DFT results

At the DFT (r2SCAN) level, CuKSe (P6_3/mmc, hexagonal) (at 300 K) shows a κ-weighted median phonon group velocity for transport along the least conductive direction of 1.6 km s⁻¹ and a median lifetime of phonons carrying heat along the worst-conducting direction of 8.9 ps.
At the DFT (r2SCAN) level, Ba5Bi2O10 (Cc, monoclinic) shows a square root of the a-axis mean-square displacement of Ba at 298 K of 0.116 angstrom, an rms displacement of Ba along the b axis at 298 K of 0.109 angstrom, a Ba c-axis RMS displacement at 298 K of 0.109 angstrom, a square root of the a-axis mean-square displacement of Bi at 298 K of 0.085 angstrom, an rms displacement of Bi along the b axis at 298 K of 0.083 angstrom and a Bi c-axis RMS displacement at 298 K of 0.075 angstrom.
At the DFT (r2SCAN) level, Cu2O4Zn (I4_1/a, tetragonal) (at 600 K) shows a frequency below which phonons contribute 50% of κL in 100 nm grains of 78 cm⁻¹ and a frequency below which phonons contribute 90% of κL in 100 nm grains of 242 cm⁻¹.
According to hybrid DFT (HSE06), Cu2MgO4 (I4_1/a, tetragonal) has an electronic part of the relative permittivity (εel) of 7.12, an index of refraction of 2.67, an optical birefringence of 0.592, a normal-incidence reflectance below the band gap of 0.207 and an electronic polarizability volume of 10.8 Å³ per formula unit.
According to r²SCAN+rVV10, I4O12Sn (P-1, triclinic) (at 300 K) has a phonon thermal conductivity in the a direction inside one 100 nm grain of 1.7 W/m·K, a b-axis κph within one 100 nm crystallite of 1.4 W/m·K and a grain-interior phonon thermal conductivity parallel to c at 100 nm grain size of 1.7 W/m·K.
At the DFT (r2SCAN) level, I2O5 (P2_1/c, monoclinic) shows an αe of 3.04, an electron polaron stabilization energy of 151 meV, an electron polaron effective mass of 1.7 m₀ and a mean LO phonon frequency ωLO of 48 meV.
At the r²SCAN with spin–orbit coupling level, holes in AgBrHgS (Pmma, orthorhombic) shows a thermopower S with 1e+18 carriers/cm³ at 600 K of 766 μV/K, a thermopower S with 1e+19 carriers/cm³ at 600 K of 568 μV/K, a thermopower S with 1e+20 carriers/cm³ at 600 K of 370 μV/K and a thermopower S with 1e+21 carriers/cm³ at 600 K of 174 μV/K.
At the DFT (r2SCAN) level, O7Sr2V2 (C2/m, monoclinic) shows an upper limit of the phonon spectrum of 965 cm⁻¹, a zone-center wavenumber νLO of the highest longitudinal mode of 965 cm⁻¹, an average phonon wavenumber of 364 cm⁻¹, a Debye temperature from the first moment of the phonon density of states of 698 K, a width of the largest phonon bandgap of 258 cm⁻¹ and a vibrational zero-point energy of 67.7 meV atom⁻¹.
At the DFT (r2SCAN) level, β-Ge2Mo (I4/mmm, tetragonal) (at 600 K) shows a heat-carrier mean free path (median) of 11 nm, a median heat-carrier speed of 2.6 km s⁻¹ and a median τ of heat-carrying phonons of 5.2 ps.
According to HSE06 with spin–orbit coupling, holes in CaMg5Se6 (C2/m) has a thermopower S with 1e+18 carriers/cm³ at 600 K of 632 μV/K, a thermopower S with 1e+19 carriers/cm³ at 600 K of 434 μV/K, a thermopower S with 1e+20 carriers/cm³ at 600 K of 243 μV/K and a thermopower S with 1e+21 carriers/cm³ at 600 K of 93 μV/K.
According to r²SCAN and r²SCAN+rVV10, Se2Sn (I-42d, tetragonal) (remark: signs depend on the cell's orientation) has an ionic contribution to the Pockels coefficient r41 of -5.72 pm/V and an ionic contribution to the Pockels coefficient r63 of -1.92 pm/V.
At the r²SCAN+rVV10 level, OSeTe (P2_1/m, monoclinic) shows a mean atomic volume of 20.6 Å³ per atom.
At the DFT (r2SCAN) level, La5Ru3Al2 (I213) shows a SC transition temperature (mu star = 0.10) of 3.0 K and a SC transition temperature (mu star = 0.16) of 1.5 K.
At the HSE06 with spin–orbit coupling level, holes in Se4TeTi (Imma, orthorhombic) shows a maximum power factor divided by relaxation time at room temperature with a Seebeck coefficient magnitude of at least 100 μV/K of 1.5 ×10¹⁰ W/(m K² s) and a maximum power factor divided by relaxation time at 600 K with a Seebeck coefficient magnitude of at least 100 μV/K of 14 ×10¹⁰ W/(m K² s).
According to r²SCAN with spin–orbit coupling, holes in AlCu2InSSe3 (P1, triclinic) (remark: The undoped crystal's own electrons and holes change the coefficient by 10 μV/K or more up to 10¹⁹ per cm³ at 900 K, and the second set's often at heavier doping and lower temperature too. Those values hang on the gap, and on giving electrons and holes the same relaxation time. r2SCAN usually makes a gap too narrow. HSE06 gives these bands a gap of 1.55 eV) has a thermopower S with 1e+18 carriers/cm³ at 900 K of 80 μV/K, a thermopower S with 1e+19 carriers/cm³ at 900 K of 556 μV/K, a thermopower S with 1e+20 carriers/cm³ at 900 K of 378 μV/K and a thermopower S with 1e+21 carriers/cm³ at 900 K of 193 μV/K.
According to r²SCAN+U, BiFeO3 (C2/c, monoclinic) has a centroid of the Bi-projected phonon DOS of 99 cm⁻¹, a centroid of the Fe-projected phonon DOS of 242 cm⁻¹ and a centroid of the O-projected phonon DOS of 381 cm⁻¹.